compound; symmetry; case; method; remark; result
reaction Ir(C2H4)2(acac)* → Ir(C2H4)2* + acac* on Ir(111) precovered with 15.5 Zn per nm²; -; 1.61 nm² cell, acac: acetylacetonate; rev-vdW-DF2; "the barrier may be far too high, as the path may not begin at the reactant's lowest pose; the saddle is mainly another motion than the bond's breaking"; "TS Ir···O distance (bond cleavage) 2.26 Å; ν_imag of the transition state (magnitude, slab frozen) 67 cm-1; net charge on the adsorbate at the saddle point (Bader partitioning) -0.98 e; ZPE difference between transition state and initial state -0.11 eV"
vacuum-separated HfO2 (-111) slab containing 6 cation layers and constructed from the monoclinic structure (space group P21/c); -; 2 La_Hf and 1 V_O in a bare 2×1 cell of 87 Å², dopants in the first subsurface cation layer; r2SCAN+rVV10; not checked against measurements; "avg. effective CN of La 6.65; average La bond length 2.386 Å; ⟨q_Bader⟩ of La 2.12 e; nearest-neighbor La–La distance 3.61 Å; closest La-to-O-vacancy distance 1.71 Å; bond-vector change averaged over bonds far from the dopants 0.02 Å"
Mn substituting for Ti at the (101) twin boundary in C54 TiSi2; -; most stable site, one solute atom per 0.80 nm², with a the shortest axis and c the longest; r2SCAN; -; "minimum Mn-Si distance from the solute 2.46 Å; minimum Mn-Ti distance from the solute 3.15 Å; QTAIM charge of the Mn solute 0.28 e; μ_Hirshfeld(Mn solute) 2.06 μ_B; Voronoi polyhedral volume of the Mn solute atom 13.1 Å³"
α-cristobalite SiO2(101) surface with 4.9 single silanol groups per nm²; -; "band of the skeletal bend at CH bonded to two C and Hf (mixed with the skeletal bend at C bonded to three C and Hf; Hf-C stretch of C bonded to three C and Hf; the 3rd highest in wavenumber of 3 such; 2 modes per cell) at the reacting site after the step O-H* + Hf(MeCp)2Me(OMe) → O-Hf(MeCp)2Me* + MeOH, computational cell 1.6 nm² in area"; PBEsol; "not checked against measurements; the product may have lower forms; rough, from few k-points"; infrared intensity per cell, sum of the two in-plane polarizations 13 km/mol
diffusion of subsurface N toward the Al-terminated Al3Ti(110) surface; -; adsorbate density 10.0 N nm⁻² (7/cell), subsurface-to-surface path of the weakest-bound atom between its lowest-energy sites, initial depth up to 2.15 Å, remaining adsorbates on the surface; RPBE on rescaled rev-vdW-DF2 geometries; "not checked against measurements; the layer reconstructs the surface, and other reconstructions may be lower; a whole plane shifted sideways, so it may depend on the slab's size; metastable, as a structure with a displaced host atom lies lower; the highest saddle may be that of a move along the surface; the saddle leads to a state with a displaced host atom; not the effective barrier, as the route passes a lower minimum that would trap the atom"; transition-state energy relative to the initial state, excluding zero-point energy 0.98 eV
first transition state in the aqueous cleavage of the Si-O bond of Si(OH)3-OH by H3PO4; -; "2 further explicit waters, etchant at 1 mol/L, associative path; at this point: Si-O forms"; B3LYP-D4/C-PCM; -; "d(Si–O) for the bond to the leaving group 1.676 Å; absolute value of the imaginary frequency 124 cm-1; length of the forming Si–O bond 2.158 Å; angle between the forming bond and the leaving-group bond 82 degrees"
bare Rh(111); -; W atom (bonded to 5 Cl, and to 3 Rh of the surface) of intact adsorbed WCl5, coverage 1.01 per nm²; PBEsol ΔSCF on r2SCAN+rVV10 geometries; "not checked against measurements; includes a rearrangement of the slab; may be in another magnetic state; at best metastable, as a reacted form is lower; less sure for a transition metal in a compound"; XPS chemical shift of W 4f7/2 vs. W bonded to 6 F in WF6(g) (adsorbate-free surface work function added) -7.66 eV
a free-standing (100) film of 6 cation layers cut from non-polar orthorhombic (Pbcn) Hf0.5Zr0.5O2; -; indexed on a 4.9 × 5.7 × 5.2 Å cell, Hf and Zr in alternate planes, bare; LDA on r2SCAN+rVV10 geometries; "not checked against measurements; it may have no barrier to the lower form; only metastable"; "surface energy (mean of both faces) 2.06 J m-2; E − E(bulk monoclinic P21/c) 829.6 meV per cation; vacuum-level difference ΔE_vac between the two sides (absolute value) 0.00 eV"
zinc-blende GaAs; F-43m; interstitial C, in its lowest form at each charge; r2SCAN; the spin is unsure; "P_min (q = 0), lowest principal value of the elastic dipole tensor P_ij (P > 0 for expansion) -0.4 eV; median of the three elastic dipole tensor eigenvalues for the defect with charge 0 (positive when the crystal tends to expand) 7.4 eV; P_1 in the 0 charge state (elastic dipole principal values ordered P_1 ≥ P_2 ≥ P_3, positive for dilatation of the crystal) 12.5 eV"
bare (110)-oriented tantalum surface; -; S atom (bonded to 4 Ta of the surface) of reacted H2S (split into S (on Ta) and 2 × H (on Ta)), coverage 0.81 × 10¹⁴ cm⁻²; r2SCAN ΔSCF on r2SCAN+rVV10 geometries; other products may be lower; S 2p3/2 core-level binding energy relative to E_F (calibrated against one experimental peak) 161.45 eV
aqueous [Ti(C3H2O4)(H2O)4]⁺ ion; -; "octahedral, doublet, ligand bound by 2 carboxyl O; ligand, in any protonation state: malonate"; ωB97M-V/SMD//B3LYP-D4 with no outer waters; -; "lowest Wiberg bond index (WBI) among the Ti–carboxyl O bonds 0.52; highest Wiberg bond index for coordination of the ligand's carboxyl oxygen to titanium 0.65; lowest Ti–OH2 Wiberg bond index 0.32; largest Ti–O(water) Wiberg bond index 0.38"
7.6×10²⁰ cm⁻³ Mg-doped SiC (polytype 3C, F-43m, C-site dopant fraction 1.56%); -; without spin-orbit coupling, r2SCAN cell size and shape kept as before doping, periodically spaced neutral dopants, local point group 3m; r2SCAN; "not checked against measurements; another form is close in energy, and other methods may prefer it; other states lie between the host-like edges"; theoretical doped-minus-undoped band gap difference using the host-like band edges 0.096 eV
AlH3(N(CH3)3) adsorbed on RhAl(110) terminated by both Al and Rh, precovered with 3.0 PF3 per square nanometre; -; slab area 1.01 × 10⁻¹⁴ cm² per cell; rev-vdW-DF2; -; "Bader charge on the adsorbate (net) 0.61 e; work-function difference between the surface with and without the adsorbate -1.81 eV; harmonic ν_max of the adsorbate 3081 cm-1"
non-crystalline Ga-Zn oxide of metal composition Ga:Zn = 1:5; -; "Zn atom (neighbours O at 1.94, 1.95 and 1.98 Å; H at 1.64 Å; nearest metal Zn at 2.59 Å; 1.64 Å from the defect) at interstitial H (charge -1; as H on metal; nearest metals Zn at 1.6 Å, Zn at 1.7 Å, Zn at 2.4 Å, Zn at 2.4 Å and Zn at 3.0 Å)"; HSE06 on r2SCAN geometries; "such values missed their lab check; a learned potential made the glass; usually not the lowest form at this charge"; "zinc-67 quadrupolar coupling C_Q 14.9 MHz; electric field gradient asymmetry parameter 0.19"
bare MgO(100); -; ordered monolayer of the amine C18H39N (R-NH2 → RNH2*, R = octadecyl), 4.55 molecules per nm², 2 per cell; rev-vdW-DF2; "this kind of calculation missed its lab check; such changes were mostly too negative"; work function change upon coating (vacuum level shift, no band bending) -1.51 eV
short-circuited Mo(110)/HfO2(001)/Mo(110) capacitor with a polar Pca2_1 film; -; 8 cation planes thick, bcc Mo strained to fit the film, abrupt single-domain model, polarization counted from cubic fluorite, with 1/2 H added for each outermost cation at its top interface, at the bottom electrode; PBEsol on r2SCAN+rVV10 geometries; "the same calculation in r2SCAN+rVV10 missed its lab check; includes any change in the interface's bonding"; Δφ_Bn on switching P from pointing toward the electrode to pointing away from it -0.42 eV
clean TiN(100); -; "surface Ti atom (bonded to H and 5 N; 0.1 Å above the adsorbate-free surface's top heavy atom; one of 2 alike) beside the adsorbed product of the step H2 → H* + H* (H2 dissociates at a bond to H), coverage 0.86 × 10¹⁴ cm⁻²"; RPBE ΔSCF on r2SCAN+rVV10 geometries; "its lab check passed, but had no case like this; the product may have lower forms"; titanium 2p3/2 core-electron binding energy shift (ΔCEBE) from the same level in the substrate 0.18 eV
amorphous In-Zn oxide (In:Zn = 2:1); -; "O atom (bonded to 3 In and 1 Zn; 3.10 Å from the defect) at an O vacancy (charge 0; the missing O was bonded to 2 In and 1 Zn; nearest metals In at 1.5 Å, In at 1.9 Å, Zn at 2.1 Å, Zn at 3.6 Å and In at 3.6 Å)"; HSE06 on r2SCAN geometries; "such values missed their lab check; a learned potential made the glass; includes a lasting rearrangement of the glass"; oxygen-17 quadrupolar coupling C_Q 2.80 MHz
perfect crystal of C11b MoSi2; -; pulled normal to (101) at 0 K with the lateral lattice held and no shear, in its smallest cell, which allows no slip; r2SCAN; not checked against measurements; theoretical tensile strength (peak normal stress) 43.7 GPa
diffusion of the pair of substitutional S and a vacancy on Si sites along the coincidence interface of Si-terminated CoSi2(111) with β-Si3N4(0001); -; near-coincidence 4:1 cell, rotated through 0°, Si3N4 layer under -1.2% and -1.2% in-plane strain; RPBE; "the same calculation in r2SCAN missed its lab check; an idealized interface; depends on the coverage, as the cell is narrow"; "migration activation energy E_a,m parallel to [-101] 1.72 eV; migration activation energy E_a,m parallel to [1-21] 1.72 eV; lowest-direction migration energy relative to bulk -0.01 eV; migration barrier in the easiest direction minus the bulk's, plus the segregation energy -0.54 eV"
splitting of surface-bound Ta(CH3O)4N into surface-bound Ta(CH3O)3N and CH3O on the nitrogen-terminated (10-11) face of the epsilon phase of TaN; -; -; harmonic transition-state theory on optB88-vdW//rev-vdW-DF2; the same calculation in rev-vdW-DF2 missed its lab check on barriers; "log10 k_fwd (s⁻¹) at 200 °C 10.4; log10 k_fwd (s⁻¹) at 300 °C 10.9; log10 k_fwd (s⁻¹) at 400 °C 11.3; lg(k_rev/s⁻¹) at 300 °C, site-normalised, unit coverages -0.6"
clean AlSb(110); -; neutral Sn atom on Al's site, 1.61 nm² cell; HSE06-D3(BJ)//r2SCAN+rVV10; "r2SCAN+rVV10 missed its lab check; its electronic state is in doubt"; "E_seg (layer 6 → top layer), negative if favorable -0.97 eV; segregation energy from the 6th to the 2nd atomic layer, negative if favorable -0.34 eV; segregation energy from the sixth atomic layer to the third atomic layer, negative if favourable -0.30 eV; ΔE(6→4), negative when favorable -0.21 eV"
Nb single atom + V_Se(top) in free-standing GaSe monolayer; -; -; r2SCAN+rVV10; "not checked against measurements; assumes that the spin changes freely; leaving the opening costs more"; barrier to cross the sheet from its most stable binding site 3.67 eV
reaction RuCp2* → Ru(cyclo[CCHCHCHCH])(Cp)* + H* on Ru(10-11); -; -; harmonic transition-state theory on RPBE//rev-vdW-DF2; an adsorbate's ring lies on the surface, and has nearly left its metal; lg(k_rev/s⁻¹) at 300 °C, site-normalised, unit coverages -10.7
GeO2 in the amorphous state; -; reaction Ge-O + HBr → Ge-Br + H-O of one molecule with one Ge-O bond, at one typical 1.74 Å bond of the attacked GeO4 unit, leaving O shared by 2 Ge with a bond angle of 127°, product-state values; r2SCAN+rVV10; "a learned potential made the glass; the attacked bond doesn't fully break"; "QTAIM charge of the attacked Ge center 2.35 e; Bader charge of the leaving oxygen -1.26 e; net atomic charge of the molecule's Br from Bader analysis -0.46 e; net Bader charge on the transferring H 0.67 e"
reaction MoCp2* + O* → Mo(Cp)* + cyclo[CH(O)CHCHCHCH]* on Mo(321); -; -; harmonic transition-state theory on rev-vdW-DF2; "this method missed its lab check on barriers; an adsorbate's ring lies on the surface, and has nearly left its metal; the barrier may be far too high, as the path may not begin at the reactant's lowest pose; only an estimate, as no saddle converged"; "common logarithm of the rate constant of the forward reaction in s⁻¹ per site, at 200 °C and unit coverages -16.3; common logarithm of the rate constant of the forward reaction in s⁻¹ per site, at 300 °C and unit coverages -11.0; common logarithm of the rate constant of the forward reaction in s⁻¹ per site, at 400 °C and unit coverages -7.3"
GaF3(01-12) at its fivefold site; -; reaction Ga* + 3 F* + 2 Hacnac(g) → Ga vacancy + GaF(acnac)2(g) + 2 HF(g) (acnac = 4-iminopent-2-en-2-olate) at a top Ga atom (originally bonded to 5 F), periodic surface cell, 2.01 nm² in area; ωB97M-V//r2SCAN+rVV10; r2SCAN+rVV10 missed its lab check on which materials etch; overall reaction energy per removed atom 3.33 eV
interstitial H near the interface of nitrided SiO2 on Si(110); -; 9.4 Å from interface 1 into the Si, q = +1: bonded to 2 Si, q = -1: bonded to 1 Si; HSE06; "one site in one model; its depth differs with its charge; this method missed its lab check"; "energy of the +1/-1 charge transition level above the valence-band maximum of silicon 0.80 eV; E_CBM(Si) − ε(+1/-1) 0.32 eV; thermodynamic transition level ε(+1/-1) relative to the valence band maximum of amorphous SiO2 4.27 eV; CTL (+1/-1) depth below the a-SiO2 CBM 3.20 eV"
gaseous Ge(vinyl); -; name: vinylgermanium; G0W0@ωB97X-D3(BJ)//ωB97X-D3(BJ); not checked against measurements; "electron binding energy of occupied level 7, numbered downward from the highest with degenerate levels taken together 15.1 eV; electron binding energy of occupied level 8, numbered downward from the highest with degenerate levels taken together 16.5 eV; electron binding energy of occupied level 9, numbered downward from the highest with degenerate levels taken together 19.2 eV; electron binding energy of occupied level 10, numbered downward from the highest with degenerate levels taken together 24.3 eV"
Ga-substituted polar orthorhombic ZrO2 with Ga on 6.25% of cation sites and 1.56% of the O sites vacant to compensate it; -; (111)-oriented film at 0% epitaxial strain, biaxial, one Zr30Ga2O63 special quasirandom structure, uniform switching in which polar layers become spacers and vice versa; r2SCAN+rVV10; -; "volume per cation at the transition state 33.94 Å³; theoretical band gap (at the transition state) 4.07 eV"
clean GaN(10-10); -; "F atom (bonded to W; F-W 1.84 Å; one of 2 alike) of intact adsorbed WF6, coverage 1.01 × 10¹⁴ cm⁻²"; HSE06 ΔSCF on r2SCAN+rVV10 geometries; "its lab check passed, but had no case like this; partly dissociated, with a bond stretched by over 18%; less sure, as electrons probably drifted into a level that the hole pulls down"; E_B(F 1s) (adsorbate-free surface E_vac = 0, calibrated to one experimental line) 690.28 eV
InGaZnO4 in the amorphous state; -; reaction Zn-O + NH3 → Zn-NH2 + H-O of one molecule with one Zn-O bond, at one 1.97 Å bond picked as typical, with the attacked Zn bonded to 5 O, and the leaving O to 1 Zn and 3 In at angles of 92°, 115° and 139° to the bond, with the molecule beside it, before it reacts; r2SCAN+rVV10; "a learned potential made the glass; other bonds change too"; "internuclear distance r between the attacked zinc and the leaving oxygen 2.01 Å; r(Zn_attacked–N_molecule) 3.37 Å; separation of the migrating hydrogen from the molecule-derived nitrogen 1.03 Å; O(leaving)–H(transferred) distance 1.76 Å"